First-principles data

According to HSE06 ΔSCF on r2SCAN+rVV10 geometries, a surface Hf atom (bonded to 5 O, and to Cl of the adsorbate; 0.7 Å below the adsorbate-free surface's top heavy atom) beside the adsorbed product of the step SiCl3* → SiCl2* + Cl* (earlier: Si2Cl6 dissociates at its bond to SiCl3; SiCl3 = trichlorosilyl) on bare, unpassivated (-111) surface of the monoclinic polymorph of HfO2 (coverage 0.76 per nm²) (remark: its lab check passed, but had no case like this; the product may have lower forms; less sure for a transition metal in a compound) has a Hf 4f7/2 chemical shift referenced to the substrate's own Hf 4f7/2 line of -0.11 eV.